First-principles data

## GaN (gallium(III) nitride), Be_i–Fe_Ga center, charge +1, spin 2, about Cs symmetry, nucleus: Fe with 4 N at 1.93 to 2.19 Å and 1 Be at 2.24 Å, part of the defect and with the most spin
DFT-HSE06 results
remark: transition-metal guests' couplings missed their lab check; the orbital term is left out, and may be large
A_iso(⁵⁷Fe): -6.60 MHz
axial component T of the ⁵⁷Fe hyperfine tensor (A∥ = a_iso + 2T): 5.63 MHz

## beta-Ga2O3 (space group C2/m), Fe on Ga's site next to Ge on Ga's site, charge 0, spin 2, on the Ga site with 4 O at a mean 1.84 Å and the Ga site with 6 O at a mean 2.00 Å, about C1 symmetry, nucleus: Fe with 6 O at 2.00 to 2.20 Å, part of the defect and with the most spin
r2SCAN on HSE06 geometries results
remark: transition-metal guests' couplings missed their lab check; the orbital term is left out, and may be large
A_iso(⁵⁷Fe): -18.1 MHz
axial component T of the ⁵⁷Fe hyperfine tensor (A∥ = a_iso + 2T): 5.21 MHz